Calculated properties

PBEsol gives Al3InN4 in Pm-3m an atomic volume of 9.6 Å^3/atom.
PBEsol predicts that N substituting for O (next to 2 Ge and 1 Si) in GeSiO4 in P-421m (6.25% N) (remark: doubtful) has a largest local spin magnetic moment μ_spin of 0.523 Bohr magnetons.
PET-OMat-S (machine-learned potential) predicts that an orthorhombic HgMn2S3(1 0 0) slab in Imm2 (6.1 Å film) has a surface formation energy of 0.39 J m-2.
LAK predicts that Sb substituting for W (next to 6 Se) in a sheet of W4Se7S (25% Sb) (remark: doubtful) has a total spin moment per cell of 1 Bohr magnetons and a largest local spin magnetic moment μ_spin of 0.362 Bohr magnetons.
r2SCANh gives Mg3Zn2O5 in R-3m a calculated largest energy gap near the Fermi level of 4.569 eV and a calculated E_LUMO − E_HOMO of 4.569 eV.
PBE gives a rock-salt TiN(0 0 1) slab (10.6 Å film) an average distance from each atom to its closest neighbor of 2.082 Å, a film thickness t from the outermost nuclear positions of 8.637 Å and a min. internuclear distance of 2.014 Å.
PET-OMat-S (machine-learned potential) gives orthorhombic AgCoSiGe in Pmc2_1 (remark: doubtful: the cell and its end members may not have kept one structure) an alloy formation enthalpy from the Pmc21 parent compounds CoAgSi2 and CoAgGe2 of -13.91 meV atom⁻¹.
PBEsol predicts that a monoclinic ZrHfO4(0 0 1) slab in P2_1 (10.5 Å film) has an electron affinity χ of 1.48 eV.
LDA gives Fe on the Mo site in a sheet of MoS2 (8.33% Fe) a total spin moment per cell of 1.999 Bohr magnetons and a largest local spin magnetic moment μ_spin of 1.075 Bohr magnetons.
PBE+D3(BJ) gives I substituting for Te (next to 3 Sc) in ScSbSeTe2 in R3m (1 in 14) a substitution energy of -0.36 eV.
PBEsol gives a (11-20) thin film of AlGaN2 (about 8 Å thick) a cell parameter a of 5.096 Å, a b-axis length of 5.449 Å, an average distance from each atom to its closest neighbor of 1.861 Å and a vertical distance between the top and bottom atoms of 6.412 Å.
PBEsol gives a two-dimensional crystal of PdNb2S6 a vacuum work function of 5.60 eV.
MACE-MPA-0+D3(BJ) (machine-learned potential) gives monoclinic Al2Lu5LaO12 in Cm an atomic volume of 12.7 Å^3/atom.
HSE06@PBE gives a rock-salt PbTe(1 1 0) slab in Fm-3m (13.9 Å film) a calculated min. direct gap of 1.330 eV. When bulk PbTe (rocksalt, Fm-3m) is measured, the smallest direct gap is 0.32 eV (300 K).
r2SCAN gives a neutral Hf vacancy defect in monoclinic NiCoHfSi2 in C2/m (30-atom cell) an average outward displacement of the defect's nearest neighbors of -0.002 Å and a maximum atomic displacement in the host lattice of 0.079 Å.
PET-OMat-S (machine-learned potential) predicts that Sb substituting for Mo in TiMoTe4 in P-6m2 (1 in 4) (remark: doubtful: it includes the strain energy of another functional's geometry) has a substitution energy of 2.40 eV.
PBE gives the (0001) surface plane of low quartz (SiO2) (9.2 Å film) an E_vac − E_VBM of 8.39 eV. Experimentally, SiO2 (amorphous) has an ionisation energy of 9.4 eV.
PBEsol predicts that CoFe in R-3m (remark: doubtful) has a N(E) within ~0.2 eV of E_F of 1.358 states/eV per atom and a spin polarization near the Fermi level of -19.04 %.
optB88-vdW gives Cl substituting for O in double perovskite Ba2ScNbO6 in Fm-3m (16.7% Cl) a calculated largest energy gap near the Fermi level of 2.458 eV and a calculated E_LUMO − E_HOMO of 0.000 eV.
LDA predicts that an orthorhombic Hf2MgO5(0 0 1) slab in Cmcm (15.5 Å film) has an electron affinity χ of 1.77 eV.
PBEsol predicts that monoclinic ZnBeGe2As2P2 in C2 has an atomic volume of 19.8 Å^3/atom.
PET-OMAD-S+D3(BJ) (machine-learned potential) gives a neutral Te vacancy defect (site 2 of 6) in triclinic BiSb3Te6 in P1 (30-atom cell, from the pure elements) a formation enthalpy of 1.59 eV.
BLYP+D3 gives N on the O site in normal spinel SnZn2O4 in Fd-3m (12.5% N) a calculated largest energy gap near the Fermi level of 0.340 eV and a calculated E_LUMO − E_HOMO of 0.000 eV.
PBE gives rhombohedral RbCsO6Cl2 in R3m an average electron effective mass of 1.71 m_e.
SCAN gives a neutral Pd vacancy defect in B2 PdMn (32-atom cell, Mn-rich) (remark: doubtful: it includes the strain energy of another functional's geometry) a formation enthalpy of 0.75 eV.
r2SCAN gives F on the O site (next to 3 Ni) in hexagonal Zn2Ni3O8 in P6_3mc (1 in 16) a cell parameter a of 5.709 Å, a unit cell dimension c of 9.035 Å, a ⟨d⟩ from the doped site to its 3 NNs of 1.987 Å and an atomic volume change ΔΩ/Ω_0 of 0.804 %.
SevenNet-l3i5 (machine-learned potential) gives Mg2CdZn3O6 in Cm a formation energy per atom of -1.75 eV/atom.
PBEsol predicts that Sc2AlRu in P4/mmm has a N(E) within ~0.4 eV of E_F of 0.491 states/eV per atom, a Voigt–Reuss–Hill shear modulus of 61.70 GPa, a Hill-averaged Young's modulus of 157.7 GPa, a Poisson's ratio (Hill) of 0.278, a speed of sound (longitudinal, polycrystalline) of 6.175 km s⁻¹ and a polycrystalline transverse sound velocity of 3.426 km s⁻¹.
PBE0@PBE predicts that a two-dimensional crystal of In4TeSe2S has a calculated energy gap of 2.83 eV.
PBE predicts that a monoclinic Al2GaInS6(0 1 0) slab in Cm (5.5 Å film) (remark: doubtful: it includes the strain energy of another functional's geometry) has a surface formation energy of 0.28 J m-2.
PBEsol gives an orthorhombic TiHfO4(1 0 0) slab in Pmn2_1 (5.8 Å film) an electron affinity χ of 3.45 eV.
PET-OMAD-S+D3(BJ) (machine-learned potential) predicts that a two-dimensional crystal of hexagonal MoSeTe in P6_3mc (1 layer) has a formation energy per atom of -0.26 eV/atom.